{"formula": "double perovskite Pb₂MgTeO₆", "sg": "#225", "xc": "DD-r2SCANH with spin-orbit coupling", "DD-r²SCANH direct–fundamental gap difference E_g,dir − E_g [eV]": 0.00}
{"formula": "BaTiB2O6", "sg": "Cm", "xc": "DD-r2SCANH with spin-orbit coupling", "DD-r²SCANH direct–fundamental gap difference E_g,dir − E_g [eV]": 0.30}
{"formula": "SrGe₂S₅", "sg": "#227", "xc": "DD-r2SCANH with spin-orbit coupling", "DD-r²SCANH direct–fundamental gap difference E_g,dir − E_g [eV]": 0.00}
{"formula": "NaHTe", "sg": "P21/m", "xc": "DD-r2SCANH with spin-orbit coupling", "DD-r²SCANH direct–fundamental gap difference E_g,dir − E_g [eV]": 0.29}
{"formula": "NaGeBr3", "sg": "R-3", "xc": "DD-r2SCANH with spin-orbit coupling", "DD-r²SCANH direct–fundamental gap difference E_g,dir − E_g [eV]": 0.00}
{"formula": "K₃Ag₃As₂", "sg": "#166", "xc": "DD-r2SCANH with spin-orbit coupling", "DD-r²SCANH direct–fundamental gap difference E_g,dir − E_g [eV]": 0.00}
{"formula": "Y₂O₂Te", "sg": "#139", "xc": "DD-r2SCANH with spin-orbit coupling", "DD-r²SCANH direct–fundamental gap difference E_g,dir − E_g [eV]": 1.16}
{"formula": "Au₂O₃", "sg": "#43", "xc": "DD-r2SCANH with spin-orbit coupling", "DD-r²SCANH direct–fundamental gap difference E_g,dir − E_g [eV]": 0.24}
{"formula": "Cs₂O₂", "sg": "#71", "xc": "DD-r2SCANH with spin-orbit coupling", "DD-r²SCANH direct–fundamental gap difference E_g,dir − E_g [eV]": 0.06}
{"formula": "Dion–Jacobson RbSr₂Ta₃O₁₀", "xc": "DD-r2SCANH with spin-orbit coupling", "DD-r²SCANH direct–fundamental gap difference E_g,dir − E_g [eV]": 0.33}
{"formula": "Cs₂InCl₄", "sg": "#12", "xc": "DD-r2SCANH with spin-orbit coupling", "DD-r²SCANH direct–fundamental gap difference E_g,dir − E_g [eV]": 0.45}
{"formula": "ScAl3(BO3)4", "sg": "R32", "xc": "DD-r2SCANH", "DD-r²SCANH direct–fundamental gap difference E_g,dir − E_g [eV]": 0.03}